DFT results

film of R-3m PtTe (0001) on P-4m2 HgCdTe2 (001) [zincblende (100)] / r²SCAN+rVV10 / shortest interatomic distance across the interface: 3.19 Å / interface dipole: -0.10 eV